DFT results

[r2SCAN] BaRh2Zn3 [P6/mmm]: optical dielectric constant (real part, 633 nm) = -0.87, imaginary permittivity ε″ at 633 nm = 14
[r2SCAN] PuMn2Se4 [No. 63]: density of states at the Fermi level = 0.47 per eV per atom
[r2SCAN+U] NbMnSr2O6 [No. 15]: Néel point = 44 K, mean-field critical temperature = 84 K, paramagnetic Curie–Weiss temperature = 10 K, magnon bandwidth = 20 meV, largest spin-wave velocity = 7.8 km/s, smallest spin wave velocity = 0.99 km/s
[r2SCAN + SOC] V2Cs4O7 [No. 12]: valence-band spin splitting = 0.00 meV, α (VB spin splitting) = 0.00 eV Å, spin-orbit-induced spin splitting in the conduction band = 0.00 meV, spin-splitting strength α in the conduction band = 0.00 eV Å